Calculated properties

r²SCAN run on Ag2 Al6 Co6 Cu1 Ir1 [I4mm, #107] (remark: doubtful: the cell and its end members may not have kept one structure) finished: alloy formation enthalpy from the P4mm parent compounds AgCo3CuAl3 and AgCo3IrAl3 = -11.47 meV/atom